First-principles data

Within RPBE//rev-vdW-DF2, CH3(ads) on Mo(321) (slab cell with a surface area of 1.11 nm²) (remark: the surface itself rearranges) is found to have an E_ads per adsorbate at 12.6 nm⁻² (average, negative = bound) of -1.16 eV and an E_ads per adsorbate at 13.5 nm⁻² (average, negative = bound) of -1.02 eV.
AlCl(ads) on Co(0001) (slab cell with a surface area of 0.85 nm²) was studied in RPBE//rev-vdW-DF2 (remark: not checked against measurements; a forced packing, past saturation; the program warned about an electronic state), where its E_ads per adsorbate at 11.8 nm⁻² (average, negative = bound) equals -1.40 eV.
an adlayer of cod on Ir(211) (1.09 nm² cell, cod: 1,5-cyclooctadiene) was studied in RPBE//rev-vdW-DF2 (remark: not checked against measurements), where its E_ads per adsorbate at 0.9 nm⁻² (average, negative = bound) equals -1.50 eV, its E_ads per adsorbate at 1.8 nm⁻² (average, negative = bound) equals -1.03 eV and its E_ads per adsorbate at 2.7 nm⁻² (average, negative = bound) equals -0.61 eV.
Within r2SCAN+rVV10//rev-vdW-DF2, an adlayer of tmeda on Co/Si-terminated CoSi2(110) (1.21 nm² cell, tmeda: tetramethylethylenediamine) (remark: not checked against measurements) is found to have an E_ads per adsorbate at 0.8 nm⁻² (average, negative = bound) of -1.71 eV, an E_ads per adsorbate at 1.6 nm⁻² (average, negative = bound) of -1.53 eV and an E_ads per adsorbate at 2.5 nm⁻² (average, negative = bound) of -1.13 eV.
NO adsorbed on Si-terminated tetragonal MoSi2(112) (slab cell with a surface area of 1.24 nm²) was studied in rev-vdW-DF2 (remark: not checked against measurements; the surface itself rearranges; at best metastable in rev-vdW-DF2; a forced packing, past saturation), where its E_ads per adsorbate at 10.5 nm⁻² (average, negative = bound) equals -2.20 eV.
an adlayer of CO on N-terminated ε-TaN(10-11) (1.12 nm² cell) was studied in RPBE//rev-vdW-DF2 (remark: not checked against measurements; the surface itself rearranges; at best metastable in rev-vdW-DF2; a forced packing, past saturation), where its E_ads per adsorbate at 15.2 nm⁻² (average, negative = bound) equals 0.14 eV.
Within RPBE//rev-vdW-DF2, an adlayer of CO on Si-terminated C54-TiSi2(111) (1.36 nm² cell) (remark: not checked against measurements) is found to have an E_ads per adsorbate at 0.7 nm⁻² (average, negative = bound) of -0.90 eV, an E_ads per adsorbate at 2.2 nm⁻² (average, negative = bound) of -0.85 eV, an E_ads per adsorbate at 4.4 nm⁻² (average, negative = bound) of -0.75 eV and an E_ads per adsorbate at 6.6 nm⁻² (average, negative = bound) of -0.46 eV.
Within RPBE//rev-vdW-DF2, PF3 adsorbed on Ni-terminated δ-Ni2Si(100) (axes b < a < c) (slab cell with a surface area of 1.05 nm²) (remark: not checked against measurements; at best metastable in rev-vdW-DF2; a forced packing, past saturation) is found to have an E_ads per adsorbate at 6.7 nm⁻² (average, negative = bound) of 0.05 eV and an E_ads per adsorbate at 7.6 nm⁻² (average, negative = bound) of 0.54 eV.